1. cubic In2O3, point defect Be_In, C2-symmetric In site, charge +3, Be relaxed off the site, no free-carrier scattering, 1e20 defects/cm³: r2SCAN + T-matrix and Boltzmann transport (remark: this method missed its lab check on dopants that give free carriers) mean phonon-defect scattering rate from the mass change alone (0.5 THz) 0.013 ns⁻¹, mean phonon-defect scattering rate from the mass change alone (1 THz) 0.19 ns⁻¹, mean phonon-defect scattering rate from the mass change alone (1.5 THz) 0.88 ns⁻¹, mean phonon-defect scattering rate from the mass change alone (2 THz) 2.5 ns⁻¹, mean phonon-defect scattering rate from the mass change alone (3 THz) 11 ns⁻¹, mean phonon-defect scattering rate from the mass change alone (4 THz) 35 ns⁻¹